{"formula": "alpha-quartz GeO2", "sg": "P3121", "case": "vacancy of Ge, charge -3, spin 1/2, about C1 symmetry, nucleus: Ge with 4 O at 1.73 to 1.77 Å, 1.77 Å from the atom with the most spin", "xc": "r2SCAN on HSE06 geometries", "remark": "this charge is never the stable one", "⁷³Ge quadrupolar coupling constant [MHz]": 10.3, "N↑ − N↓ in the atom's Voronoi cell [electrons]": -0.009}